Calculated properties

An In atom (with a share of the trapped electrons; neighbours O at 2.06, 2.42 and 2.43 Å; nearest metal Zn at 3.14 Å; 2.84 Å from the defect) at interstitial H (charge -1; as a hydroxyl; nearest metals In at 2.6 Å, In at 2.7 Å, Ga at 2.8 Å, In at 2.8 Å and In at 3.0 Å) in non-crystalline InGaZnO4 formed by cooling at 270 kelvin per picosecond was studied in HSE06 ΔSCF on r2SCAN geometries (remark: not checked against measurements; a learned potential made the glass; metals trap two of the electrons, and in HSE06 such forms are almost never as stable as charge +1; includes a lasting rearrangement of the glass; without the cell's charged background, about 0.2 eV higher per unit of positive charge), where its In 3d chemical shift in binding energy, referenced to the average of all In sites in the defect-free film equals -0.55 eV.